Computed values

Q: What does r²SCAN+rVV10 with HSE06 band edges give for Fm-3m Ag(111) on Cmc21 BaZnF4(110), fit 3 (remark: this method failed a lab check: a barrier's change between two metals on one substrate)?
A: The n-SBH is 3.07 eV and the p-SBH is 4.09 eV.

Task: estimate the r²SCAN+rVV10 with HSE06 band edges result for α-Al(110) deposited on rhombohedral RbTbS2(10-14), lattice match 2 (remark: this method failed a lab check: a barrier's change between two metals on one substrate; 4f levels left out).
Answer: n-SBH 0.687 eV and p-SBH 2.44 eV

Task: estimate the r²SCAN+rVV10 with HSE06 band edges result for the Zr-ended orthorhombic perovskite-structured CaZrO3(010)–Bi(0001) interface.
Answer: n-SBH 2.93 eV

Q: What does r²SCAN+rVV10 with HSE06 band edges give for α-Al(100) deposited on tetragonal Pr2O2Te(103), lattice match 2 (remark: this method failed a lab check: a barrier's change between two metals on one substrate; 4f levels left out)?
A: The n-SBH is 0.885 eV and the p-SBH is 1.36 eV.